Calculated properties

r2SCAN predicts that YIr3Si2 (space group Imma) has a modulus of elasticity in shear of 114.7 GPa and a modulus of elasticity of 293 GPa.